DFT results

With PET-OMAD-S (machine-learned potential), we obtain for Mg2CdZnS4 (space group Cm) (remark: without LO-TO splitting) a highest Γ-point phonon frequency of 353 cm⁻¹.
Calculations on ordered In0.625Al0.375P0.875Sb0.125 (space group Pm, No. 6) with PBEsol yield a calculated widest gap in the density of states around EF of 0.663 eV and a calculated energy gap between occupied and unoccupied states of 0.663 eV.
Calculations on the neutral point defect H_i in C2CsO2 (space group C2/m, No. 12) (supercell size: 40 atoms) with HISS yield a calculated widest gap in the density of states around EF of 2.732 eV, a calculated energy gap between occupied and unoccupied states of 2.732 eV, a net spin magnetisation per cell of 1 μB and a highest spin magnetic moment among all atomic sites of 0.222 μB.
With PBEsol, we obtain for the (101) surface plane of ordered Mg1.5Zn0.5Au (space group P4/mmm, No. 123) (9.4 Å slab) a density of states within about 0.2 eV of the Fermi energy of 0.389 states/eV per atom.